First-principles data

## Ba3SrN4Cl2 (space group P1)
r²SCAN results
remark: without LO-TO splitting
maximum zone-center phonon frequency (no LO-TO splitting): 1286 cm⁻¹

## Ga7P5Sb2 (space group #160)
PBEsol results
formation energy: -0.26 eV per atom

## BiTeBr (space group #11)
LDA results
atomic volume: 34.0 A^3/atom

## Cd2HgSSe2 (space group #156)
N12 results
modulus of rigidity (Hill average): 16.46 GPa
Hill Young's modulus EH: 44.57 GPa
elastic modulus C11: 78.11 GPa
elastic modulus C12: 39.42 GPa
elastic modulus C13: 35.17 GPa
elastic modulus C33: 82.49 GPa

## Ca3SeTe2 (space group #71)
HSE06 results
density: 4.143 g cm⁻³
⟨dNN⟩: 3.070 Å
cell parameter a: 4.394 Å
b: 6.257 Å
length of lattice vector c: 13.25 Å
average Ca-site bond length (6 nearest neighbors): 3.121 Å

## V5Ru (space group #65), +1.5% biaxial strain in the (100) plane
HISS+SOC results
computed band-gap energy: 0.00 eV

## ordered Mg0.75Zn0.25O (space group #44), at 4 GPa
HSE06+BSE results
RI at 589 nm (incl. excitons): 1.821

## CuNi3Al4 (space group #65)
PBEsol results
θD from the mean sound velocity: 519.7 K

## infinite-layer CaCuO2, -1.5% uniaxial strain along [110]
HSE06 results
lowest zone-center optical phonon frequency (negative if imaginary): 160.3 cm⁻¹

## CdI2-type PdTe2, -0.75% uniaxial strain along [0001]
HSE06 results
lowest zone-center optical phonon frequency (negative if imaginary): 60.30 cm⁻¹

## PtAl4Si (space group #166)
r²SCAN results
cell parameter a: 4.227 Å
length of lattice vector c: 20.38 Å
density: 5.232 g cm⁻³
⟨dNN⟩: 2.517 Å

## CsZnAs (space group P4/nmm)
r²SCAN results
density: 5.244 g cm⁻³
⟨dNN⟩: 2.915 Å
cell parameter a: 4.404 Å
length of lattice vector c: 8.923 Å
average Zn-site bond length (4 nearest neighbors): 2.614 Å